Calculated properties

wurtzite ZnO [P6₃mc, #186], V_Zn–N_O, charge -2, spin 1/2, about Cs symmetry, nucleus: Zn with 1 N at 1.90 Å and 3 O at 1.98 to 2.03 Å, 1.9 Å from the atom with the most spin, mean of 2 alike by hybrid DFT (HSE06) (remark: the isotropic part lacks core polarization) → ⁶⁷Zn principal hyperfine coupling constant (smallest in magnitude) -26.6 MHz, zinc-67 hyperfine interaction along the principal axis of intermediate coupling strength -29.2 MHz, principal component of A(⁶⁷Zn) with the largest absolute value -34.8 MHz
InGaZnO₄ [P2/m, #10], P_O, Ga and Zn ordered in rows, charge +2, spin 1/2, on the O site with 2 Ga and 2 Zn at a mean 2.03 Å, about C1 symmetry, nucleus: Zn with 3 O at 1.83 to 1.99 Å and 1 P at 2.30 Å, 2.3 Å from the atom with the most spin by hybrid DFT (HSE06) (remark: this charge is never the stable one; the isotropic part lacks core polarization) → ⁶⁷Zn principal hyperfine coupling constant (smallest in magnitude) 9.69 MHz, zinc-67 hyperfine interaction along the principal axis of intermediate coupling strength 11.4 MHz, principal component of A(⁶⁷Zn) with the largest absolute value 47.2 MHz